compound & space group & method & Voigt–Reuss–Hill shear modulus [GPa] & Young's modulus (Voigt–Reuss–Hill average) [GPa] & c11 [GPa] & c12 [GPa] & c13 [GPa] & c33 [GPa] \\
\hline
V4MoAl & P4/mmm & PET-MAD-S 1.6 (machine-learned potential) & 55.24 & 148.0 & 223.9 & 123.1 & 118.0 & 218.8 \\